[r2SCAN+rVV10] tetragonal (P42/nmc) HfO2 doped with 6.25 at.% Sn (cation basis), stress-free, one quasi-random Hf30Sn2O64 cell: density = 10.321 g/cm³, effective polar phonon frequency = 131 cm-1